Calculated properties

Task: estimate the r²SCAN result for a Ga atom (neighbours O at 1.83, 1.90 and 1.93 Å; H at 1.54 Å; nearest metal Zn at 2.82 Å; 1.54 Å from the defect) at an O vacancy holding one H (charge +1; as H on metal; the missing O was bonded to 1 In and 2 Ga; nearest metals Ga at 1.7 Å, In at 2.7 Å, Ga at 2.9 Å, Ga at 3.0 Å and Zn at 3.1 Å) in a-In–Ga–Zn–O with cation ratio In:Ga:Zn = 1:2:1 (remark: not checked against measurements; a learned potential made the glass; without the cell's charged background, about 0.2 eV higher per unit of positive charge; with the core hole its sign may differ).
Answer: Ga 1s XPS binding energy shift (initial-state approximation) referenced to the mean of all Ga sites in the defect-free film 0.01 eV and initial-state chemical shift of the Ga 1s XPS binding energy from the same atom's defect-free value 0.05 eV